Calculated properties

compound & case & theory & remark & result \\
\hline
product complex (PC) for the abstraction NbBr$_5$(g) + CH$_3$(g) → NbBr$_4$(g) + CH$_3$Br(g) & S = 1/2 & ωB97M-V//ωB97X-D3(BJ) & not checked against measurements & enthalpy at 298 K relative to the separated reactants -141.4 kJ/mol \\
gas-phase dissociative electron attachment e⁻ + GaMe(NCO) → Ga(NCO)⁻ + CH3 & - & B2GP-PLYP-D3(BJ)//ωB97X-D3(BJ) & not checked against measurements & thermochemical threshold energy at 0 K 0.59 eV \\
gaseous WCl5(CO) & - & PBE0-D3(BJ) & - & shortest W-Cl distance (centre to ligand) 2.258 Å; longest W-Cl distance (centre to ligand) 2.314 Å; W-C distance (centre to ligand) 2.174 Å; intrinsic atomic orbital charge on the central W 1.20 e; Bader charge on the central W 2.37 e \\
reaction Ru(CH2CHCH2)2(cod)* → Ru(CH2CHCH2)(CH2CHCH)(cod)* + H* on Ru(0001) & cod: 1,5-cyclooctadiene & harmonic transition-state theory on r2SCAN+rVV10//rev-vdW-DF2 & the same calculation in rev-vdW-DF2 missed its lab check on barriers; it probably has a faster way to split & log10 of the forward rate constant in s⁻¹ (200 °C) 11.6; log10 of the forward rate constant in s⁻¹ (300 °C) 11.8; log10 of the forward rate constant in s⁻¹ (400 °C) 12.0; log10 of the backward rate constant in s⁻¹ (300 °C, per site at unit coverages) -16.1; log10 of the reaction probability per collision from the gas (300 °C) 0.0 \\